First-principles data

* PbZnS₂ (R3̄m): MACE-MPA-0 (machine-learned potential) formation energy from the elements -0.5 eV atom⁻¹
* Hf₂Mo₂C₃N (R3m): PBEsol mean density of states in a window of roughly ±0.2 eV centred on E_F 0.332 states/eV per atom